formula; space group; method; remark; result
SnO; Cmce; r2SCAN + spin-orbit coupling; -; "σ_aa/τ at zero doping and T = 900 K 0.00050 ×10¹⁸ per Ω m s; intrinsic b-axis conductivity per unit relaxation time (σ_b/τ) at T = 900 K 0.00043 ×10¹⁸ per Ω m s; undoped conductivity σ along lattice vector c divided by scattering time τ at 900 K 0.00048 ×10¹⁸ per Ω m s"
Sb3SeS3; #2; r2SCAN + spin-orbit coupling; The undoped crystal's own electrons and holes change the coefficient by 10 μV/K or more up to 10²¹ per cm³ at 300 K, up to 10²¹ at 600 K and up to 10²¹ at 900 K, and the second set's often at heavier doping and lower temperature too. Those values, of which some even have their sign reversed, hang on the overlap, and on giving electrons and holes the same relaxation time. r2SCAN can close a real gap. HSE06 gives these bands no gap; "ratio of electrical conductivity to relaxation time at 300 K without doping 130 ×10¹⁸ per Ω m s; ratio of electrical conductivity to relaxation time at 600 K without doping 130 ×10¹⁸ per Ω m s; ratio of electrical conductivity to relaxation time at 900 K without doping 120 ×10¹⁸ per Ω m s"
CuGe2P3; #9; r2SCAN + spin-orbit coupling; The undoped crystal's own electrons and holes change the coefficient by 10 μV/K or more up to 10¹⁸ per cm³ at 300 K, up to 10¹⁹ at 600 K and up to 10²⁰ at 900 K, and the second set's often at heavier doping and lower temperature too. Those values, of which some even have their sign reversed, hang on the gap, and on giving electrons and holes the same relaxation time. r2SCAN usually makes a gap too narrow. HSE06 gives these bands a gap of 0.64 eV; "σ/τ in the direction of maximum conductivity at zero doping and T = 300 K 0.084 ×10¹⁸ per Ω m s; σ/τ in the direction of maximum conductivity at zero doping and T = 600 K 1.4 ×10¹⁸ per Ω m s; σ/τ in the direction of maximum conductivity at zero doping and T = 900 K 4.7 ×10¹⁸ per Ω m s; undoped electrical conductivity normalised by relaxation time τ (second principal axis, 300 K) 0.029 ×10¹⁸ per Ω m s; undoped electrical conductivity normalised by relaxation time τ (second principal axis, 600 K) 0.51 ×10¹⁸ per Ω m s; undoped electrical conductivity normalised by relaxation time τ (second principal axis, 900 K) 1.8 ×10¹⁸ per Ω m s"
LiB6C; #38; r2SCAN + spin-orbit coupling; -; "σ_aa/τ at zero doping and T = 900 K 0.00074 ×10¹⁸ per Ω m s; intrinsic b-axis conductivity per unit relaxation time (σ_b/τ) at T = 900 K 0.00024 ×10¹⁸ per Ω m s; undoped conductivity σ along lattice vector c divided by scattering time τ at 900 K 0.00064 ×10¹⁸ per Ω m s"
LuBi2O4I; P4/mmm; r2SCAN + spin-orbit coupling; -; "σ_aa/τ at zero doping and T = 900 K 0.0024 ×10¹⁸ per Ω m s; undoped conductivity σ along lattice vector c divided by scattering time τ at 900 K 0.00075 ×10¹⁸ per Ω m s"
InAuO2; #166; HSE06 + spin-orbit coupling; -; "σ_aa/τ at zero doping and T = 600 K 0.0013 ×10¹⁸ per Ω m s; σ_aa/τ at zero doping and T = 900 K 0.050 ×10¹⁸ per Ω m s; undoped conductivity σ along lattice vector c divided by scattering time τ at 600 K 0.00074 ×10¹⁸ per Ω m s; undoped conductivity σ along lattice vector c divided by scattering time τ at 900 K 0.030 ×10¹⁸ per Ω m s"
anti-CdI2-type Ta2C; -; HSE06 + spin-orbit coupling; -; "σ_aa/τ at zero doping and T = 300 K 120 ×10¹⁸ per Ω m s; σ_aa/τ at zero doping and T = 600 K 130 ×10¹⁸ per Ω m s; σ_aa/τ at zero doping and T = 900 K 140 ×10¹⁸ per Ω m s; undoped conductivity σ along lattice vector c divided by scattering time τ at 300 K 180 ×10¹⁸ per Ω m s; undoped conductivity σ along lattice vector c divided by scattering time τ at 600 K 180 ×10¹⁸ per Ω m s; undoped conductivity σ along lattice vector c divided by scattering time τ at 900 K 190 ×10¹⁸ per Ω m s"
TeSe4; Cc; r2SCAN + spin-orbit coupling; The undoped crystal's own electrons and holes change the coefficient by 10 μV/K or more up to 10¹⁸ per cm³ at 600 K and up to 10¹⁹ at 900 K, and the second set's often at heavier doping and lower temperature too. Those values hang on the gap, and on giving electrons and holes the same relaxation time. r2SCAN usually makes a gap too narrow. HSE06 gives these bands a gap of 1.09 eV; "σ/τ in the direction of maximum conductivity at zero doping and T = 600 K 0.021 ×10¹⁸ per Ω m s; σ/τ in the direction of maximum conductivity at zero doping and T = 900 K 0.34 ×10¹⁸ per Ω m s; undoped electrical conductivity normalised by relaxation time τ (second principal axis, 600 K) 0.0066 ×10¹⁸ per Ω m s; undoped electrical conductivity normalised by relaxation time τ (second principal axis, 900 K) 0.11 ×10¹⁸ per Ω m s; undoped electrical conductivity normalised by relaxation time τ (third principal axis, 600 K) 0.0024 ×10¹⁸ per Ω m s; undoped electrical conductivity normalised by relaxation time τ (third principal axis, 900 K) 0.041 ×10¹⁸ per Ω m s"
ZnBiO2F; #99; r2SCAN + spin-orbit coupling; -; ratio of electrical conductivity to relaxation time at 900 K without doping 0.0022 ×10¹⁸ per Ω m s
α-PbMgNa2; -; r2SCAN + spin-orbit coupling; The undoped crystal's own electrons and holes change the coefficient by 10 μV/K or more up to 10²⁰ per cm³ at 300 K, up to 10²⁰ at 600 K and up to 10²⁰ at 900 K, and the second set's often at heavier doping and lower temperature too. Those values, of which some even have their sign reversed, hang on the overlap, and on giving electrons and holes the same relaxation time. r2SCAN can close a real gap. HSE06 gives these bands no gap; "ratio of electrical conductivity to relaxation time at 300 K without doping 19 ×10¹⁸ per Ω m s; ratio of electrical conductivity to relaxation time at 600 K without doping 19 ×10¹⁸ per Ω m s; ratio of electrical conductivity to relaxation time at 900 K without doping 22 ×10¹⁸ per Ω m s"
Ag3AsS4; #31; HSE06 + spin-orbit coupling; -; "σ_aa/τ at zero doping and T = 900 K 0.00047 ×10¹⁸ per Ω m s; intrinsic b-axis conductivity per unit relaxation time (σ_b/τ) at T = 900 K 0.00039 ×10¹⁸ per Ω m s; undoped conductivity σ along lattice vector c divided by scattering time τ at 900 K 0.00032 ×10¹⁸ per Ω m s"
SnRhSbO6; #102; r2SCAN + spin-orbit coupling; "The undoped crystal's own electrons and holes change the coefficient by 10 μV/K or more up to 10¹⁸ per cm³ at 900 K, and the second set's often at heavier doping and lower temperature too. Those values hang on the gap, and on giving electrons and holes the same relaxation time. r2SCAN usually makes a gap too narrow. HSE06 gives these bands a gap of 2.64 eV; The holes are so heavy that they may hop rather than move in bands, which the calculation assumes"; ratio of electrical conductivity to relaxation time at 900 K without doping 0.0066 ×10¹⁸ per Ω m s